First-principles data

Compound	Space group	Theory	Remark	Enthalpy of formation [eV/atom]
W2IrRu	No. 65	rSCAN	doubtful: it includes the strain energy of another functional's geometry	-0.11
Sr2AgGa	P4/mmm	GGA-PBEsol	-	-0.29
A15 Mo3Ir	-	HSE	doubtful: it includes the strain energy of another functional's geometry	-0.06
SrSn2Te3	No. 164	rev-vdW-DF2	-	-0.79
Ge2LaNbO6	No. 146	r²SCAN	doubtful: it includes the strain energy of another functional's geometry	-2.30
NbV2Au9	No. 164	PET-OMat-S (machine-learned potential)	-	0.11
Y4CNS2	No. 10	rVV10	doubtful: it includes the strain energy of another functional's geometry	-1.74
Sc2Te	No. 139	PET-OMat-S (machine-learned potential)	-	-0.77